Calculated properties

| formula | system | theory | remark | result |
|---|---|---|---|---|
| an isolated pair of neutral Sb and Bi atoms | lowest electronic state found, relative to the separate atoms | scalar-relativistic Hartree-Fock | not checked against measurements; lacks spin-orbit coupling, which matters here | E_int at R = 2 Å 5.896 eV; E_int at R = 2.2 Å 2.065 eV; E_int at R = 2.4 Å 0.384 eV |
| an isolated pair of neutral Si and Br atoms | lowest electronic state found, relative to the separate atoms | scalar-relativistic Hartree-Fock | not checked against measurements | E_int at R = 1.8 Å 0.011 eV; E_int at R = 2 Å -2.001 eV |
| free pair of neutral indium and platinum atoms | lowest-energy state found, with respect to the isolated atoms | scalar-relativistic r²SCAN | not checked against measurements | E_int at R = 0.4 Å 8377.5 eV; E_int at R = 0.45 Å 5823.9 eV; E_int at R = 0.5 Å 4181.0 eV; E_int at R = 0.6 Å 2311.2 eV; E_int at R = 0.7 Å 1328.2 eV; E_int at R = 0.8 Å 782.3 eV |
| free pair of neutral potassium and manganese atoms | lowest-energy state found, with respect to the isolated atoms | scalar-relativistic LDA | not checked against measurements | E_int at R = 0.5 Å 919.0 eV; E_int at R = 0.6 Å 525.8 eV; E_int at R = 0.7 Å 289.1 eV; E_int at R = 0.8 Å 166.3 eV; E_int at R = 0.9 Å 103.9 eV; E_int at R = 1 Å 68.00 eV |
| free pair of neutral argon and gallium atoms | lowest-energy state found, with respect to the isolated atoms | scalar-relativistic ωB97M-V | not checked against measurements | E_int at R = 0.2 Å 10440.1 eV; E_int at R = 0.25 Å 6423.2 eV; E_int at R = 0.3 Å 4139.8 eV; E_int at R = 0.35 Å 2804.9 eV; E_int at R = 0.4 Å 1990.6 eV; E_int at R = 0.45 Å 1464.3 eV |
| free pair of neutral germanium and lutetium atoms | lowest-energy state found, with respect to the isolated atoms | scalar-relativistic Hartree-Fock | not checked against measurements | E_int at R = 0.35 Å 7951.5 eV; E_int at R = 0.4 Å 5358.3 eV; E_int at R = 0.45 Å 3748.1 eV; E_int at R = 0.5 Å 2692.7 eV; E_int at R = 0.6 Å 1445.5 eV; E_int at R = 0.7 Å 790.8 eV |
| an isolated pair of neutral K and W atoms | lowest electronic state found, relative to the separate atoms | scalar-relativistic r²SCAN | not checked against measurements; lacks spin-orbit coupling, which matters here | E_int at R = 2.8 Å -0.679 eV |
| free pair of neutral magnesium and yttrium atoms | lowest-energy state found, with respect to the isolated atoms | scalar-relativistic ωB97M-V | not checked against measurements | E_int at R = 3 Å 0.105 eV |
| free pair of neutral chlorine and rhenium atoms | lowest-energy state found, with respect to the isolated atoms | scalar-relativistic CCSD(T) | not checked against measurements; lacks spin-orbit coupling, which matters here | E_int at R = 1 Å 132.6 eV; E_int at R = 1.1 Å 83.57 eV; E_int at R = 1.2 Å 52.56 eV; E_int at R = 1.3 Å 32.96 eV; E_int at R = 1.4 Å 20.37 eV; E_int at R = 1.5 Å 11.99 eV |
| an isolated pair of neutral Mo and Hg atoms | lowest electronic state found, relative to the separate atoms | scalar-relativistic Hartree-Fock | not checked against measurements | E_int at R = 1.5 Å 39.28 eV; E_int at R = 1.6 Å 27.80 eV; E_int at R = 1.8 Å 13.88 eV; E_int at R = 2 Å 6.820 eV; E_int at R = 2.2 Å 3.318 eV; E_int at R = 2.4 Å 1.594 eV |
| free pair of neutral hydrogen and oxygen atoms | lowest-energy state found, with respect to the isolated atoms | scalar-relativistic CCSD(T) | not checked against measurements | E_int at R = 0.25 Å 147.3 eV; E_int at R = 0.3 Å 96.39 eV; E_int at R = 0.35 Å 63.47 eV; E_int at R = 0.4 Å 41.60 eV; E_int at R = 0.45 Å 26.79 eV; E_int at R = 0.5 Å 16.64 eV |
| an isolated pair of neutral Ba and W atoms | lowest electronic state found, relative to the separate atoms | scalar-relativistic ωB97M-V | not checked against measurements; lacks spin-orbit coupling, which matters here | E_int at R = 2 Å 2.859 eV; E_int at R = 2.2 Å 0.701 eV; E_int at R = 2.4 Å -0.264 eV; E_int at R = 2.6 Å -0.587 eV |
| free pair of neutral lanthanum and tungsten atoms | lowest-energy state found, with respect to the isolated atoms | scalar-relativistic LDA | not checked against measurements; lacks spin-orbit coupling, which matters here | E_int at R = 1.1 Å 186.6 eV; E_int at R = 1.2 Å 116.7 eV; E_int at R = 1.3 Å 72.15 eV; E_int at R = 1.4 Å 43.40 eV; E_int at R = 1.5 Å 24.72 eV; E_int at R = 1.6 Å 12.77 eV |
| an isolated pair of neutral Fe and Ir atoms | lowest electronic state found, relative to the separate atoms | scalar-relativistic CCSD(T) | not checked against measurements; lacks spin-orbit coupling, which matters here; less sure, as one determinant describes the pair poorly | E_int at R = 2 Å -2.092 eV |
| an isolated pair of neutral Ru and Ir atoms | lowest electronic state found, relative to the separate atoms | scalar-relativistic CCSD(T) | not checked against measurements; lacks spin-orbit coupling, which matters here; less sure, as one determinant describes the pair poorly | E_int at R = 2 Å -2.369 eV |
| free pair of neutral helium and tin atoms | lowest-energy state found, with respect to the isolated atoms | scalar-relativistic PBE0 | not checked against measurements | E_int at R = 1.4 Å 4.162 eV; E_int at R = 1.5 Å 2.792 eV; E_int at R = 1.6 Å 1.890 eV; E_int at R = 1.8 Å 0.880 eV; E_int at R = 2 Å 0.409 eV; E_int at R = 2.2 Å 0.182 eV |
| free pair of neutral rhodium and bismuth atoms | lowest-energy state found, with respect to the isolated atoms | scalar-relativistic CCSD(T) | not checked against measurements; lacks spin-orbit coupling, which matters here | E_int at R = 2 Å 0.347 eV; E_int at R = 2.2 Å -1.761 eV; E_int at R = 2.4 Å -2.149 eV |
| free pair of neutral zirconium and indium atoms | lowest-energy state found, with respect to the isolated atoms | scalar-relativistic ωB97M-V | not checked against measurements | E_int at R = 0.3 Å 11466.8 eV; E_int at R = 0.35 Å 7882.6 eV; E_int at R = 0.4 Å 5443.1 eV; E_int at R = 0.45 Å 3861.6 eV; E_int at R = 0.5 Å 2837.8 eV; E_int at R = 0.6 Å 1637.7 eV |
| free pair of neutral hydrogen and germanium atoms | lowest-energy state found, with respect to the isolated atoms | scalar-relativistic MP2 | not checked against measurements | E_int at R = 0.05 Å 6268.5 eV; E_int at R = 0.07 Å 3936.2 eV; E_int at R = 0.1 Å 2314.2 eV; E_int at R = 0.125 Å 1620.9 eV; E_int at R = 0.15 Å 1186.9 eV; E_int at R = 0.2 Å 685.2 eV |
| free pair of neutral argon and zirconium atoms | lowest-energy state found, with respect to the isolated atoms | scalar-relativistic LDA | not checked against measurements | E_int at R = 0.6 Å 764.1 eV; E_int at R = 0.7 Å 476.5 eV; E_int at R = 0.8 Å 306.1 eV; E_int at R = 0.9 Å 197.6 eV; E_int at R = 1 Å 128.3 eV; E_int at R = 1.1 Å 86.19 eV |
| an isolated pair of neutral C and Mo atoms | lowest electronic state found, relative to the separate atoms | scalar-relativistic MP2 | not checked against measurements | E_int at R = 0.9 Å 59.02 eV; E_int at R = 1 Å 30.94 eV; E_int at R = 1.1 Å 14.96 eV; E_int at R = 1.2 Å 5.581 eV; E_int at R = 1.3 Å 0.062 eV; E_int at R = 1.4 Å -3.097 eV |
| free pair of neutral tin and thallium atoms | lowest-energy state found, with respect to the isolated atoms | scalar-relativistic ωB97M-V | not checked against measurements | E_int at R = 0.9 Å 544.9 eV; E_int at R = 1 Å 348.4 eV; E_int at R = 1.1 Å 224.8 eV |
| free pair of neutral iron and lutetium atoms | lowest-energy state found, with respect to the isolated atoms | scalar-relativistic PBE0 | not checked against measurements | E_int at R = 0.7 Å 651.4 eV; E_int at R = 0.8 Å 358.8 eV; E_int at R = 0.9 Å 202.9 eV; E_int at R = 1 Å 117.8 eV; E_int at R = 1.1 Å 69.26 eV; E_int at R = 1.2 Å 40.57 eV |
| an isolated pair of neutral He and Cr atoms | lowest electronic state found, relative to the separate atoms | scalar-relativistic MP2 | not checked against measurements | E_int at R = 0.7 Å 47.47 eV; E_int at R = 0.8 Å 30.57 eV; E_int at R = 0.9 Å 19.80 eV; E_int at R = 1 Å 12.84 eV; E_int at R = 1.1 Å 8.373 eV; E_int at R = 1.2 Å 5.543 eV |
| an isolated pair of neutral Tc and Hf atoms | lowest electronic state found, relative to the separate atoms | scalar-relativistic CCSD(T) | not checked against measurements | E_int at R = 0.4 Å 7077.5 eV; E_int at R = 0.45 Å 4948.4 eV; E_int at R = 0.5 Å 3469.8 eV; E_int at R = 0.6 Å 1818.3 eV; E_int at R = 0.7 Å 1028.1 eV; E_int at R = 0.8 Å 598.4 eV |
| free pair of neutral phosphorus and strontium atoms | lowest-energy state found, with respect to the isolated atoms | scalar-relativistic LDA | not checked against measurements | E_int at R = 0.5 Å 1137.8 eV; E_int at R = 0.6 Å 640.2 eV; E_int at R = 0.7 Å 393.3 eV; E_int at R = 0.8 Å 258.6 eV; E_int at R = 0.9 Å 174.3 eV; E_int at R = 1 Å 116.6 eV |
| free pair of neutral bromine and tungsten atoms | lowest-energy state found, with respect to the isolated atoms | scalar-relativistic CCSD(T) | not checked against measurements | E_int at R = 0.6 Å 1599.9 eV; E_int at R = 0.7 Å 892.2 eV; E_int at R = 0.8 Å 531.3 eV; E_int at R = 0.9 Å 329.2 eV; E_int at R = 1 Å 208.3 eV |
| an isolated pair of neutral Cr and Co atoms | lowest electronic state found, relative to the separate atoms | scalar-relativistic LDA | not checked against measurements | E_int at R = 1.1 Å 28.11 eV; E_int at R = 1.2 Å 13.81 eV; E_int at R = 1.3 Å 5.891 eV; E_int at R = 1.4 Å 1.621 eV; E_int at R = 1.5 Å -0.733 eV; E_int at R = 1.6 Å -1.920 eV |
| free pair of neutral sulfur and lutetium atoms | lowest-energy state found, with respect to the isolated atoms | scalar-relativistic LDA | not checked against measurements | E_int at R = 0.6 Å 851.2 eV; E_int at R = 0.7 Å 496.6 eV; E_int at R = 0.8 Å 305.2 eV; E_int at R = 0.9 Å 189.8 eV; E_int at R = 1 Å 118.0 eV; E_int at R = 1.1 Å 73.90 eV |
| free pair of neutral helium and barium atoms | lowest-energy state found, with respect to the isolated atoms | scalar-relativistic LDA | not checked against measurements | E_int at R = 2.4 Å 0.355 eV; E_int at R = 2.6 Å 0.251 eV; E_int at R = 2.8 Å 0.184 eV; E_int at R = 3 Å 0.134 eV; E_int at R = 3.25 Å 0.085 eV; E_int at R = 3.5 Å 0.050 eV |
| free pair of neutral neon and tin atoms | lowest-energy state found, with respect to the isolated atoms | scalar-relativistic r²SCAN | not checked against measurements | E_int at R = 0.2 Å 9126.3 eV; E_int at R = 0.25 Å 5614.1 eV; E_int at R = 0.3 Å 3697.2 eV; E_int at R = 0.35 Å 2578.4 eV; E_int at R = 0.4 Å 1854.8 eV; E_int at R = 0.45 Å 1345.6 eV |
| free pair of neutral bromine and platinum atoms | lowest-energy state found, with respect to the isolated atoms | scalar-relativistic CCSD(T) | not checked against measurements | E_int at R = 0.5 Å 3222.2 eV; E_int at R = 0.6 Å 1694.5 eV; E_int at R = 0.7 Å 965.2 eV; E_int at R = 0.8 Å 581.2 eV; E_int at R = 0.9 Å 357.5 eV; E_int at R = 1 Å 221.3 eV |